First-principles data

compound & symmetry & case & functional & volume [Å³ per atom] \\
\hline
LuMgNO & No. 123 & +1% isotropic strain within the (110) plane & PET-OMAD-S (machine-learned potential) & 11.7 \\
HfFeIrIn & No. 216 & - & vdW-DF & 16.9 \\
ZrSn$_{2}$S$_{3}$Se$_{3}$ & No. 156 & +1% isotropic strain within the (0001) plane & DFT-LDA & 23.4 \\
Sr$_{4}$Au$_{4}$As$_{3}$P & No. 44 & - & HSE06 hybrid DFT & 26.2 \\